Computed values

NH2-functionalized α-cristobalite SiO2(101) (4.9 groups nm⁻²), reaction N-H* + MoOCl4 → N-MoOCl3* + HCl, 1.63 nm² cell / r2SCAN+rVV10 (remark: this method missed its lab check on barriers; the slab has a lower form; the surface is metastable, as it has a lower form) / E_a from the adsorbed state: 0.77 eV / transition-state energy referenced to the reactants at infinite separation: -0.50 eV
NH2/H-terminated Si(100)-(2×1) (one of each per dimer, all NH2 on the same side of the dimer row), reaction N-H* + Hf(MeCp)2Me(OMe) → N-Hf(MeCp)2(OMe)* + CH4 (Hf(MeCp)2Me(OMe) = methoxo(methyl)bis(methylcyclopentadienyl)hafnium), 1.18 nm² cell / ωB97M-V//r2SCAN+rVV10 (remark: r2SCAN+rVV10 missed its lab check on barriers; crowded by its periodic images) / E_a from the adsorbed state: 1.22 eV
TiN(111), with a full layer of O in the places of the next N, and H on one O in three, carrying the product of O-H* + Mo(MeCp)(CO)2(NO) → O-Mo(CO)2(NO)* + MeCpH, reaction Mo(CO)2(NO)* + H2 → Mo(CO)(NO)(H2)* + CO, 0.93 nm² cell / optB88-vdW//r2SCAN+rVV10 (remark: not checked against measurements; a higher saddle may lie on the way) / E_a from the adsorbed state: 1.59 eV / transition-state energy referenced to the reactants at infinite separation: 1.46 eV
amorphous HfO2 surface with an OH density of 6.7 nm⁻², reaction O-H* + Si(nPr)Cl3 → O-Si(nPr)Cl2* + HCl (Si(nPr)Cl3 = trichloro(propyl)silane), 1.19 nm² cell / optB88-vdW//r2SCAN+rVV10 (remark: r2SCAN+rVV10 missed its lab check on barriers; a higher saddle may lie on the way; includes a rearrangement of the surface; one patch of a glass that a learned potential made; other bonds change too; the saddle may be that of another motion) / E_a from the adsorbed state: 0.35 eV
bare Cu(111) surface, reaction C4H7O2* + H2O → nPrCOOH + OH* at a full inhibitor layer of butanoic acid (bound by nPrCOOH → C4H7O2* + ½ H2; 6.1 per nm²), 1.48 nm² cell / r2SCAN+rVV10 (remark: this method missed its lab check on layers' densities and losses; a higher saddle may lie on the way; a lower path may exist; includes a rearrangement of the surface) / E_a from the adsorbed state: 1.29 eV
Ru(0001) slab carrying a complete H adlayer in the fcc hollows, reaction HfCp(NMe2)3 → Hf(C5H5)(NMe2)2* + NMe2* (HfCp(NMe2)3 = (cyclopentadienyl)tris(dimethylamido)hafnium), 1.01 nm² cell / optB88-vdW//r2SCAN+rVV10 (remark: r2SCAN+rVV10 missed its lab check on barriers; a lower, reacted state exists; an approximate top, which may be no true saddle; crowded by its periodic images) / E_a from the adsorbed state: 1.54 eV
pristine cubic TaN(100), distorted, reaction HfCp2Cl2 → C10H9Cl2Hf* + H* (by C-H scission, with the H going to the surface's N; HfCp2Cl2 = dichlorobis(cyclopentadienyl)hafnium), 1.54 nm² cell / RPBE//r2SCAN+rVV10 (remark: r2SCAN+rVV10 missed its lab check on barriers; a structure isn't fully relaxed; its electronic state is in doubt; the ideal slab's distortion is peculiar to this cell) / E_a from the adsorbed state: 0.83 eV / transition-state energy referenced to the reactants at infinite separation: 0.76 eV
amorphous Si3N4 with 4.3 NH2 and 4.3 NH per nm², reaction N-H* + HfCp(NMe2)3 → N-Hf(NMe2)3* + CpH (HfCp(NMe2)3 = (cyclopentadienyl)tris(dimethylamido)hafnium), 1.16 nm² cell / rev-vdW-DF2//r2SCAN+rVV10 (remark: r2SCAN+rVV10 missed its lab check on barriers; a lower, reacted state exists; crowded by its periodic images; its edge-sharing tetrahedra may be unusually reactive; one patch of a glass that a learned potential made; the slab has a lower form) / E_a from the adsorbed state: 1.27 eV